Formula  System  Method  Remark  O 1s binding energy shift in the initial-state approximation, relative to the O mean in the pristine film [eV]  O 1s binding energy shift without final-state effects, relative to the same atom in the absence of the defect [eV]
a-InGaO (In:Ga = 1:2)  O atom (neighbours Ga at 1.86 Å (which has 4 O), Ga at 1.89 Å (5 O), In at 2.10 Å (5 O); 2.72 Å from the defect) at an O vacancy (charge 0; the missing O was bonded to 2 Ga; nearest metals Ga at 1.6 Å, Ga at 1.7 Å, Ga at 2.6 Å, In at 3.3 Å and In at 3.5 Å)  r2SCAN meta-GGA  not checked against measurements; a learned potential made the glass; with the core hole its sign may differ  0.21  0.15
a-GaZnO (Ga:Zn = 1:2)  O atom (bonded to 2 Ga and 1 Zn; 2.88 Å from the defect) at an O vacancy (charge 0; the missing O was bonded to 3 Ga and 1 Zn; nearest metals Ga at 1.6 Å, Ga at 1.7 Å, Ga at 2.1 Å, Zn at 2.4 Å and Ga at 3.1 Å)  r2SCAN meta-GGA  not checked against measurements; a learned potential made the glass; with the core hole its sign may differ  -0.06  -0.22
amorphous Ga-Zn oxide (Ga:Zn = 2:1)  O atom (bonded to 2 Ga and 1 Zn; 3.01 Å from the defect) (the lower in shift of 2 such) at an O vacancy holding one H (charge +1; as H on metal; the missing O was bonded to 2 Ga and 1 Zn; nearest metals Ga at 1.7 Å, Zn at 3.0 Å, Ga at 3.0 Å, Ga at 3.2 Å and Ga at 3.5 Å)  r2SCAN meta-GGA  not checked against measurements; a learned potential made the glass; includes a lasting rearrangement of the glass; without the cell's charged background, about 0.2 eV higher per unit of positive charge; with the core hole its sign may differ  0.14  0.52
a-In–Ga–Zn–O with cation ratio In:Ga:Zn = 10:1:1  O atom (bonded to 3 In and 1 Zn; 2.88 Å from the defect) at an O vacancy holding one H (charge +1; as H on metal; the missing O was bonded to 3 In and 1 Zn; nearest metals In at 2.2 Å, In at 2.3 Å, Zn at 2.7 Å, In at 2.7 Å and Zn at 3.6 Å)  r2SCAN meta-GGA  not checked against measurements; a learned potential made the glass; without the cell's charged background, about 0.2 eV higher per unit of positive charge; with the core hole its sign may differ  0.24  0.01
a-GaZnO (Ga:Zn = 5:1)  O atom (bonded to 3 Ga; 2.41 Å from the defect) at interstitial H (charge -1; as H on metal; nearest metals Zn at 1.6 Å, Ga at 1.7 Å, Ga at 3.0 Å, Ga at 3.1 Å and Ga at 3.6 Å)  r2SCAN meta-GGA  not checked against measurements; a learned potential made the glass; usually not the lowest form at this charge; without the cell's charged background, about 0.2 eV higher per unit of positive charge; with the core hole its sign may differ  -0.48  -0.35
a-In–Ga–Zn–O with cation ratio In:Ga:Zn = 1:4:1  O atom (bonded to 1 In, 1 Ga and 1 Zn; 3.85 Å from the defect) at an O vacancy (charge +2; the missing O was bonded to 1 In and 3 Ga; nearest metals Ga at 2.1 Å, Ga at 2.2 Å, Ga at 2.3 Å, In at 2.5 Å and Ga at 3.1 Å)  r2SCAN meta-GGA  not checked against measurements; a learned potential made the glass; includes a lasting rearrangement of the glass; without the cell's charged background, about 0.2 eV higher per unit of positive charge; with the core hole its sign may differ  -0.60  -0.26
a-In–Ga–Zn–O with cation ratio In:Ga:Zn = 4:1:1  O atom (bonded to 1 In, 2 Ga and 1 Zn; 3.91 Å from the defect) at an O vacancy with one H 3.2 Å away (charge -1; as H on metal; the missing O was bonded to 2 In, 1 Ga and 1 Zn; the metals nearest to the vacant site are Ga at 1.5 Å, In at 1.9 Å, In at 2.1 Å, Ga at 3.7 Å and In at 3.8 Å)  r2SCAN meta-GGA  not checked against measurements; a learned potential made the glass; it may ionize in a larger cell; metals trap two of the electrons, and in HSE06 such forms are almost never as stable as charge +1; includes a lasting rearrangement of the glass; without the cell's charged background, about 0.2 eV higher per unit of positive charge; with the core hole its sign may differ  0.45  0.03
a-In–Ga–Zn–O with cation ratio In:Ga:Zn = 2:1:3  O atom (bonded to 2 In and 1 Ga; 2.79 Å from the defect) at interstitial H (charge +1; as a hydroxyl; nearest metals Zn at 2.4 Å, Ga at 2.4 Å, In at 2.4 Å, Zn at 2.6 Å and In at 2.7 Å)  r2SCAN meta-GGA  not checked against measurements; a learned potential made the glass; includes a lasting rearrangement of the glass; without the cell's charged background, about 0.2 eV higher per unit of positive charge; with the core hole its sign may differ  -0.26  0.12
a-InZnO (In:Zn = 5:1)  O atom (bonded to 2 In and 2 Zn; 3.45 Å from the defect) at interstitial H (charge -1; as a hydroxyl; nearest metals Zn at 2.2 Å, In at 2.4 Å, In at 2.5 Å, In at 2.7 Å and In at 3.1 Å)  r2SCAN meta-GGA  not checked against measurements; a learned potential made the glass; the structure isn't a minimum in HSE06; it may ionize in a larger cell; metals trap two of the electrons, and in HSE06 such forms are almost never as stable as charge +1; includes a lasting rearrangement of the glass; without the cell's charged background, about 0.2 eV higher per unit of positive charge; with the core hole its sign may differ  0.34  0.24
a-InZnO (In:Zn = 1:5)  O atom (bonded to 3 Zn; to 4 Zn without the defect; 1.71 Å from the defect) at an O vacancy holding two H (charge +2; as one H on metal and a hydroxyl; the missing O was bonded to 4 Zn; nearest metals Zn at 1.9 Å, Zn at 2.0 Å, Zn at 2.2 Å, Zn at 2.4 Å and Zn at 2.7 Å)  r2SCAN meta-GGA  not checked against measurements; a learned potential made the glass; without the cell's charged background, about 0.2 eV higher per unit of positive charge; with the core hole its sign may differ  0.12  0.13
amorphous In-Zn oxide (In:Zn = 2:1)  O atom (bonded to 3 In and 1 Zn; 3.90 Å from the defect) at interstitial H (charge +1; as a hydroxyl; nearest metals In at 2.7 Å, In at 2.8 Å, Zn at 2.8 Å, In at 2.9 Å and In at 3.1 Å)  r2SCAN meta-GGA  not checked against measurements; a learned potential made the glass; without the cell's charged background, about 0.2 eV higher per unit of positive charge; with the core hole its sign may differ  0.15  -0.01
a-In–Ga–Zn–O with cation ratio In:Ga:Zn = 5:1:3  O atom (bonded to 3 In and 1 Zn; 3.18 Å from the defect) at an O vacancy (charge +2; the missing O was bonded to 1 In and 3 Zn; nearest metals Zn at 2.2 Å, In at 2.2 Å, Zn at 2.3 Å, Zn at 2.3 Å and In at 2.8 Å)  r2SCAN meta-GGA  not checked against measurements; a learned potential made the glass; without the cell's charged background, about 0.2 eV higher per unit of positive charge; with the core hole its sign may differ  0.32  0.33
a-InZnO (In:Zn = 1:2)  O atom (bonded to 1 In and 2 Zn; to 1 In and 3 Zn without the defect; 1.68 Å from the defect) at interstitial H (charge -1; as a hydroxyl; nearest metals Zn at 2.2 Å, Zn at 2.4 Å, Zn at 2.5 Å, In at 2.7 Å and In at 2.7 Å)  r2SCAN meta-GGA  not checked against measurements; a learned potential made the glass; metals trap two of the electrons, and in HSE06 such forms are almost never as stable as charge +1; includes a lasting rearrangement of the glass; without the cell's charged background, about 0.2 eV higher per unit of positive charge; with the core hole its sign may differ  0.03  -0.05
a-In–Ga–Zn–O with cation ratio In:Ga:Zn = 3:2:1  O atom (bonded to 3 In and 1 Zn; 3.62 Å from the defect) at interstitial H (charge -1; as a hydroxyl; nearest metals Ga at 2.3 Å, In at 2.5 Å, Ga at 2.5 Å, In at 2.6 Å and In at 2.9 Å)  r2SCAN meta-GGA  not checked against measurements; a learned potential made the glass; metals trap two of the electrons, and in HSE06 such forms are almost never as stable as charge +1; includes a lasting rearrangement of the glass; without the cell's charged background, about 0.2 eV higher per unit of positive charge; with the core hole its sign may differ  0.44  -0.14
amorphous Ga-Zn oxide (Ga:Zn = 1:1)  O atom (bonded to 2 Ga and 2 Zn; 3.86 Å from the defect) at interstitial H (charge +1; as a hydroxyl; nearest metals Ga at 2.3 Å, Ga at 2.3 Å, Zn at 2.4 Å, Ga at 2.7 Å and Zn at 3.0 Å)  r2SCAN meta-GGA  not checked against measurements; a learned potential made the glass; includes a lasting rearrangement of the glass; without the cell's charged background, about 0.2 eV higher per unit of positive charge; with the core hole its sign may differ  0.30  0.47
a-In–Ga–Zn–O with cation ratio In:Ga:Zn = 1:3:6  O atom (bonded to 4 Zn; 3.69 Å from the defect) at an O vacancy holding two H (charge 0; as two H on metals; the missing O was bonded to 2 Ga and 1 Zn; nearest metals Ga at 1.8 Å, Ga at 1.9 Å, Zn at 2.5 Å, Ga at 2.6 Å and Zn at 3.2 Å)  r2SCAN meta-GGA  not checked against measurements; a learned potential made the glass; with the core hole its sign may differ  0.34  0.16
a-In–Ga–Zn–O with cation ratio In:Ga:Zn = 2:3:1  O atom (bonded to 1 In, 2 Ga and 1 Zn; 3.44 Å from the defect) at interstitial H (charge -1; as H on metal; nearest metals Zn at 1.6 Å, Ga at 1.7 Å, Ga at 3.2 Å, Ga at 3.5 Å and Zn at 3.6 Å)  r2SCAN meta-GGA  not checked against measurements; a learned potential made the glass; usually not the lowest form at this charge; without the cell's charged background, about 0.2 eV higher per unit of positive charge; with the core hole its sign may differ  0.20  0.19
a-InGaO (In:Ga = 1:1)  O atom (bonded to 1 In and 2 Ga; 3.00 Å from the defect) at interstitial H (charge -1; as H on metal; nearest metals Ga at 1.7 Å, In at 1.9 Å, Ga at 2.9 Å, Ga at 3.0 Å and In at 3.5 Å)  r2SCAN meta-GGA  not checked against measurements; a learned potential made the glass; usually not the lowest form at this charge; without the cell's charged background, about 0.2 eV higher per unit of positive charge; with the core hole its sign may differ  -0.32  -0.01
a-InGaO (In:Ga = 3:1)  O atom (bonded to 3 In and 1 Ga; to 2 In and 1 Ga without the defect; 2.95 Å from the defect) at an O vacancy holding one H (charge -1; as H on metal; the missing O was bonded to 3 In and 1 Ga; nearest metals Ga at 1.7 Å, In at 1.9 Å, In at 2.4 Å, In at 2.5 Å and In at 3.6 Å)  r2SCAN meta-GGA  not checked against measurements; a learned potential made the glass; it may ionize in a larger cell; metals trap two of the electrons, and in HSE06 such forms are almost never as stable as charge +1; without the cell's charged background, about 0.2 eV higher per unit of positive charge; with the core hole its sign may differ  0.24  0.02
amorphous In-Ga-Zn oxide (In:Ga:Zn = 1:1:4)  O atom (bonded to 2 In and 2 Zn; 3.32 Å from the defect) at an O vacancy holding two H (charge 0; as two H on metals; the missing O was bonded to 2 In and 2 Zn; nearest metals In at 2.0 Å, Zn at 2.1 Å, Zn at 2.2 Å, In at 2.9 Å and Ga at 3.1 Å)  r2SCAN meta-GGA  not checked against measurements; a learned potential made the glass; with the core hole its sign may differ  -0.28  -0.10
a-GaZnO (Ga:Zn = 1:5)  O atom (bonded to 4 Zn; 3.08 Å from the defect) at an O vacancy (charge 0; the missing O was bonded to 1 Ga and 3 Zn; nearest metals Zn at 1.5 Å, Zn at 1.6 Å, Zn at 1.6 Å, Ga at 2.6 Å and Zn at 3.2 Å)  r2SCAN meta-GGA  not checked against measurements; a learned potential made the glass; with the core hole its sign may differ  -0.17  -0.08
amorphous form of InGaZnO4  O atom (bonded to 2 In and 2 Ga; 2.76 Å from the defect) at an O vacancy holding one H (charge -1; as H on metal; the missing O was bonded to 3 In and 1 Zn; nearest metals In at 2.1 Å, In at 2.1 Å, In at 2.4 Å, Zn at 2.4 Å and Zn at 3.0 Å)  r2SCAN meta-GGA  not checked against measurements; a learned potential made the glass; it may ionize in a larger cell; metals trap two of the electrons, and in HSE06 such forms are almost never as stable as charge +1; without the cell's charged background, about 0.2 eV higher per unit of positive charge; with the core hole its sign may differ  0.00  0.02
a-InGaO (In:Ga = 2:1)  O atom (bonded to 2 In and 1 Ga; 2.90 Å from the defect) at interstitial H (charge -1; as a hydroxyl; nearest metals In at 2.1 Å, In at 2.4 Å, In at 2.4 Å, In at 2.7 Å and In at 2.8 Å)  r2SCAN meta-GGA  not checked against measurements; a learned potential made the glass; the structure isn't a minimum in HSE06; it may ionize in a larger cell; metals trap two of the electrons, and in HSE06 such forms are almost never as stable as charge +1; without the cell's charged background, about 0.2 eV higher per unit of positive charge; with the core hole its sign may differ  -0.24  0.15
a-InZnO (In:Zn = 1:1)  O atom (bonded to 3 In and 1 Zn; 2.63 Å from the defect) at an O vacancy holding two H (charge 0; as two H on metals; the missing O was bonded to 2 In and 2 Zn; nearest metals Zn at 2.0 Å, In at 2.1 Å, Zn at 2.5 Å, In at 2.7 Å and In at 3.4 Å)  r2SCAN meta-GGA  not checked against measurements; a learned potential made the glass; the structure isn't a minimum in HSE06; with the core hole its sign may differ  0.35  0.17
a-InZnO (In:Zn = 1:3)  O atom (bonded to 1 In and 3 Zn; 2.73 Å from the defect) at an O vacancy holding two H (charge 0; as two H on metals; the missing O was bonded to 1 In and 3 Zn; nearest metals In at 2.0 Å, Zn at 2.1 Å, Zn at 2.1 Å, Zn at 2.3 Å and In at 3.3 Å)  r2SCAN meta-GGA  not checked against measurements; a learned potential made the glass; with the core hole its sign may differ  0.03  -0.40
a-In–Ga–Zn–O with cation ratio In:Ga:Zn = 2:1:2  O atom (bonded to 2 In and 1 Ga; 3.50 Å from the defect) at interstitial H (charge +1; as a hydroxyl; nearest metals In at 2.5 Å, In at 2.5 Å, In at 2.7 Å, Zn at 3.0 Å and In at 3.3 Å)  r2SCAN meta-GGA  not checked against measurements; a learned potential made the glass; without the cell's charged background, about 0.2 eV higher per unit of positive charge; with the core hole its sign may differ  0.44  -0.08
a-In–Ga–Zn–O with cation ratio In:Ga:Zn = 1:3:2  O atom (bonded to 1 In and 2 Ga; 3.64 Å from the defect) at interstitial H (charge +1; as a hydroxyl; nearest metals Ga at 2.3 Å, Ga at 2.4 Å, Zn at 2.5 Å, Zn at 2.9 Å and Ga at 3.1 Å)  r2SCAN meta-GGA  not checked against measurements; a learned potential made the glass; includes a lasting rearrangement of the glass; without the cell's charged background, about 0.2 eV higher per unit of positive charge; with the core hole its sign may differ  0.04  0.04
amorphous In-Ga-Zn oxide (In:Ga:Zn = 1:1:2)  O atom (bonded to 3 In and 1 Zn; 2.90 Å from the defect) at interstitial H (charge -1; as a hydroxyl; nearest metals Zn at 2.2 Å, In at 2.4 Å, Zn at 2.4 Å, Zn at 2.7 Å and Zn at 3.0 Å)  r2SCAN meta-GGA  not checked against measurements; a learned potential made the glass; it may ionize in a larger cell; metals trap two of the electrons, and in HSE06 such forms are almost never as stable as charge +1; without the cell's charged background, about 0.2 eV higher per unit of positive charge; with the core hole its sign may differ  -0.28  -0.03